{"compound": "rhombohedral Ba4PdO6", "space_group": "R-3c", "method": "r2SCAN", "average on-site force constant of Ba [N/m]": 108, "average on-site force constant of Pd [N/m]": 452, "average on-site force constant of O [N/m]": 117}
{"compound": "tetragonal Hf2ZrPd4Sb4", "space_group": "I-42m", "system": "at 600 K", "method": "r2SCAN", "50% thermal conductivity accumulation frequency at 100 nm grain size [cm^-1]": 51, "90% thermal conductivity accumulation frequency at 100 nm grain size [cm^-1]": 108}
{"compound": "hexagonal Ba4RhAuZn2", "space_group": "P-6m2", "method": "r2SCAN", "ħω_p,a [eV]": 2.1, "ħω_p,c [eV]": 2.1}
{"compound": "monoclinic MgGe2O5", "space_group": "C2/c", "system": "n-type carriers", "method": "HSE06+SOC", "absolute Seebeck coefficient S(T = 300 K) at doping level N = 1e+18 cm⁻³ [μV K⁻¹]": -349, "absolute Seebeck coefficient S(T = 300 K) at doping level N = 1e+19 cm⁻³ [μV K⁻¹]": -164, "absolute Seebeck coefficient S(T = 300 K) at doping level N = 1e+20 cm⁻³ [μV K⁻¹]": -46}
{"compound": "tetragonal tantalum dioxide", "space_group": "I41/a", "method": "r2SCAN", "high-frequency dielectric constant ε∞": 9.11, "phonon contribution to the static permittivity": 21.1, "index of refraction": 3.02, "birefringence Δn": 0.046, "reflectivity below the band gap": 0.252, "electronic polarizability αe [Å³ per formula unit]": 6.12}
{"compound": "hexagonal molybdenum sulfide selenide", "space_group": "P-6m2", "system": "n-type carriers", "method": "HSE06+SOC", "highest power factor normalised by the relaxation time at room temperature [×10¹⁰ W/(m K² s)]": 8.8, "highest power factor normalised by the relaxation time at 600 K [×10¹⁰ W/(m K² s)]": 16, "highest power factor normalised by the relaxation time at 900 K [×10¹⁰ W/(m K² s)]": 23}
{"compound": "GeSb4S7", "space_group": "P21/m", "system": "holes", "method": "HSE06+SOC", "absolute Seebeck coefficient S(T = 900 K) at doping level N = 1e+18 cm⁻³ [μV K⁻¹]": 691, "absolute Seebeck coefficient S(T = 900 K) at doping level N = 1e+19 cm⁻³ [μV K⁻¹]": 494, "absolute Seebeck coefficient S(T = 900 K) at doping level N = 1e+20 cm⁻³ [μV K⁻¹]": 299, "absolute Seebeck coefficient S(T = 900 K) at doping level N = 1e+21 cm⁻³ [μV K⁻¹]": 128}
{"compound": "1T-tantalum carbosulfide", "method": "PBEsol+SOC", "maximum phonon energy [meV]": 81}
{"compound": "rhombohedral Ca3LaRhO6", "space_group": "R-3c", "method": "r2SCAN", "root-mean-square displacement of oxygen along the c axis at 298 K [Å]": 0.085, "root-mean-square displacement of oxygen perpendicular to the c axis at 298 K [Å]": 0.100}
{"compound": "trigonal barium magnesium tantalate", "space_group": "P-3m1", "system": "n-type carriers", "method": "HSE06+SOC", "largest ratio of power factor to scattering time at room temperature with a thermopower of at least 100 μV/K in magnitude [×10¹⁰ W/(m K² s)]": 5.3}
{"compound": "triclinic Pr2(C2O4)(HPO3)2·4H2O", "space_group": "P-1", "method": "r2SCAN", "remark": "The zero-point shift is larger than 1.5 eV, far beyond any that we have tested, so it's doubtful; By 300 K the gap moves by over half of itself, which is too much for a theory of second order", "hole Fröhlich polaron binding energy [meV]": 1044, "binding energy Eb of the Frohlich electron polaron [meV]": 821}
{"compound": "rhombohedral CaHf(BO3)2", "space_group": "R-3", "method": "r2SCAN", "E_f [eV per atom]": -3.20}
{"compound": "L12 HoAl3", "system": "holes", "method": "HSE06", "highest power factor normalised by the relaxation time at room temperature [×10¹⁰ W/(m K² s)]": 0.012, "highest power factor normalised by the relaxation time at 600 K [×10¹⁰ W/(m K² s)]": 0.0032}
{"compound": "orthorhombic Ga3PSe3", "space_group": "Pmn21", "method": "r2SCAN", "phonon free energy Fph(50 K) [meV per atom]": 34, "phonon free energy Fph(100 K) [meV per atom]": 29, "phonon free energy Fph(200 K) [meV per atom]": 10, "phonon free energy Fph(298 K) [meV per atom]": -19, "phonon free energy Fph(600 K) [meV per atom]": -152, "phonon free energy Fph(1000 K) [meV per atom]": -388}
{"compound": "triclinic MnC12N4H8Se2Cl2", "space_group": "P-1", "method": "r2SCAN+rVV10 and HSE06", "band center of the strongest IR absorption [cm^-1]": 754, "integrated intensity of the strongest infrared absorption band [km/mol]": 313, "sum of infrared (IR) band intensities [km/mol]": 2123, "maximum polar LO phonon wavenumber [cm^-1]": 3210}
{"compound": "tetragonal silicon dioxide", "space_group": "I-42d", "method": "r2SCAN", "Kurtz–Perry effective second-harmonic generation coefficient dKP [pm/V]": 0.35, "maximum second-order NLO coefficient d for co-polarized fundamental and SH waves [pm/V]": 0.48, "Miller δ [pm/V]": 0.232}